First-principles data

- Hg2ZnMgTe4 in I-42m, No. 121: MGGAC me* 0.14 m₀